DFT results

| formula | symmetry | case | functional | remark | energy of substitution [eV] |
|---|---|---|---|---|---|
| trigonal Ga$_5$Al$_3$Te$_3$Se$_5$ | P3m1, no. 156 | Bi-for-Se substitution (site 5 of 5), site fraction 1/15 | rVV10 | - | 1.72 |
| HfTiAl4 | F-43m | Ga substituting for Al, 1 in 32 | PET-OMAD-S (machine-learned potential) | - | -0.06 |
| triclinic Pt$_4$SSe$_4$Te$_3$ | P1, no. 1 | Bi-for-Se substitution (site 4 of 4), site fraction 1/8 | rVV10 | - | 0.21 |
| rhombohedral indium aluminum phosphide In$_3$Al$_5$P$_8$ | R3m, no. 160 | Ni-for-Al substitution (site 4 of 5), site fraction 1/20 | LDA | doubtful: it includes the strain energy of another functional's geometry | 2.62 |
| trigonal HfTaSSe$_3$ | P3m1, no. 156 | I-for-S substitution, site fraction 1/4 | r2SCAN+D3(BJ) | - | 0.10 |
| hexagonal intermetallic SrMg$_5$ | P6/mmm, no. 191 | Ba-for-Sr substitution, site fraction 1/12 | MACE-MPA-0 (machine-learned potential) | - | -0.07 |
| trigonal intermetallic Hf$_3$RhCu$_2$Al$_3$ | P31m, no. 157 | Fe-for-Rh substitution, site fraction 1/6 | PET-OMat-S (machine-learned potential) | - | 1.49 |
| rhombohedral intermetallic Sr$_2$Pt$_3$Sn | R-3m, no. 166 | La-for-Sr substitution, site fraction 1/8 | vdW-DF2 | doubtful: it includes the strain energy of another functional's geometry | 0.04 |
| HfPt2SSe5 | P3m1 | Te substituting for Se (site 5 of 5), 1 in 20 | rVV10 | - | 0.84 |
| Zr3O | R-3c | Pb substituting for Zr, 1 in 24 | r2SCAN | - | 1.21 |
| 3R delafossite YCuO$_2$ | - | Li-for-Cu substitution, site fraction 1/13 | r2SCAN | - | -2.00 |
| monoclinic titanium vanadium tungsten nitride TiVW$_4$N$_6$ | Pm, no. 6 | C-for-N substitution (site 4 of 6), site fraction 1/12 | r2SCAN+rVV10 | - | 0.45 |
| hexagonal yttrium aluminum carbide YAl$_3$C$_3$ | P6$_3$/mmc, no. 194 | Cd-for-Al substitution (3-fold site), site fraction 1/24 | PBEsol | - | 3.90 |
| hexagonal manganese nickel antimonide MnNi$_6$Sb | P-6m2, no. 187 | Pt-for-Ni substitution (site 2 of 2), site fraction 1/18 | PBEsol | not the ground state | -0.10 |
| tetragonal magnesium gallium tin nitride MgGa$_2$SnN$_4$ | I-42m, no. 121 | Nb-for-Sn substitution, site fraction 1/4 | PET-OMat-S (machine-learned potential) | - | -2.09 |
| trigonal magnesium mercury telluride MgHgTe$_2$ | P3m1, no. 156 | Ag-for-Mg substitution, site fraction 1/9 | MACE-MPA-0+D3(BJ) (machine-learned potential) | - | 1.78 |
| tetragonal strontium lanthanum ruthenium germanide SrLaRu$_2$Ge$_2$ | P4mm, no. 99 | Ba-for-La substitution, site fraction 1/4 | SevenNet-l3i5 (machine-learned potential) | - | 0.64 |
| antifluorite Mg2Ge | Fm-3m | Sb substituting for Mg, 1 in 32 | mBEEF | - | 1.99 |
| Nb5Te4 | I4/m | Mn substituting for Nb (7-fold site), 1 in 15 | r2SCAN | - | -0.33 |
| tetragonal intermetallic BaSrMg$_2$Bi$_4$ | I4mm, no. 107 | Pb-for-Bi substitution (site 2 of 3), site fraction 1/20 | r2SCAN+rVV10 | doubtful | 1.11 |
| MgTiF6 | R-3 | Sb substituting for Ti, 1 in 4 | LDA | doubtful: it includes the strain energy of another functional's geometry | 7.45 |
| hexagonal intermetallic ScHfZr$_6$ | P-6m2, no. 187 | W-for-Zr substitution (site 1 of 2), site fraction 1/18 | PBEsol | - | 1.24 |
| rhombohedral scandium silver selenide ScAgSe$_2$ | R3m, no. 160 | S-for-Se substitution (6-fold site), site fraction 1/14 | HSE06 | - | -0.16 |
| hR24-WB$_3$ | - | P-for-B substitution, site fraction 1/24 | PBEsol | - | 2.49 |